{"compound": "Ti2Ag", "space_group": "I4/mmm", "system": "(110) surface plane, 4.0 Å slab", "method": "LDA", "average distance from each atom to its closest neighbor [Å]": 2.642, "film thickness (nucleus to nucleus) [Å]": 1.892, "shortest interatomic distance [Å]": 2.604}
{"compound": "WSn2", "space_group": "P6_222", "system": "(0001) surface plane, 15.0 Å slab", "method": "PBE", "γ_surf [J/m2]": 0.8}